monoclinic WZrSiGe3 [C2, monoclinic] | DFT-r2SCAN | density of states within about 0.2 eV of the Fermi level: 0.229 states/eV per atom
monoclinic La2Pd2Au3 [C2/m, monoclinic], under biaxial strain of +0.75% in the (010) plane | DFT-r2SCAN | density of states within about 0.2 eV of the Fermi level: 0.413 states/eV per atom | energy relative to the unstrained cell: 0.658 meV/atom | mean in-plane stress, positive in tension: 0.659 GPa